Computed values

MgLaCu2 [Fm-3m], +3.6% biaxial strain in the (111) plane
functional: r2SCAN
atomic volume: 21.1 Å3/atom

Br3PSr3 [Pm-3m, #221]
functional: PBEsol+D3(BJ)-ATM
atomic volume: 31.6 Å3/atom